Computed values

compound; space group; case; functional; remark; result; expt.
DyAl3 intermetallic; Pm-3m, #221; temperature: 300; r2SCAN; "without scattering by electrons; metallic, and in good metals electrons carry most of the heat; the lattice part leaves out scattering by electrons, so may be too high"; "lattice thermal conductivity along the most conductive direction at 300 K (BTE, r2SCAN) 12.02 W m⁻¹ K⁻¹; average lattice thermal conductivity κL at 300 K without isotope scattering (Boltzmann transport equation, r2SCAN) 12.15 W m⁻¹ K⁻¹; a-axis lattice thermal conductivity at 300 K (r2SCAN, phonon BTE) 12.02 W m⁻¹ K⁻¹; lattice contribution to the thermal conductivity along b at 300 K (Boltzmann transport, r2SCAN meta-GGA) 12.02 W m⁻¹ K⁻¹; lattice thermal conductivity κL in the c direction at 300 K from the phonon BTE with the r2SCAN functional 12.02 W m⁻¹ K⁻¹"; -
chalcopyrite silver gallium ditelluride; -; temperature: 300; r2SCAN; -; "lattice thermal conductivity along the most conductive direction at 300 K (BTE, r2SCAN) 1.74 W m⁻¹ K⁻¹; average lattice thermal conductivity κL at 300 K without isotope scattering (Boltzmann transport equation, r2SCAN) 1.74 W m⁻¹ K⁻¹; four-phonon scattering fraction for heat-carrying modes at 300 K from the Boltzmann transport equation with r2SCAN 23.7 %; MFP below which phonons contribute 50% of κ_lat at 300 K (r²SCAN, BTE) 69.9 nm; a-axis lattice thermal conductivity at 300 K (r2SCAN, phonon BTE) 1.74 W m⁻¹ K⁻¹; lattice contribution to the thermal conductivity along b at 300 K (Boltzmann transport, r2SCAN meta-GGA) 1.74 W m⁻¹ K⁻¹"; thermal conductivity = 1 W/(m K) (chalcopyrite, 300 K)